Q: What does PET-OMAD-S (machine-learned potential) give for an ultrathin sheet of ordered PbTe0.75Se0.25 (remark: doubtful: the cell and its end members may not have kept one structure)?
A: The alloy formation energy referenced to the corresponding PbSe and PbTe sheets is 12.57 meV/atom.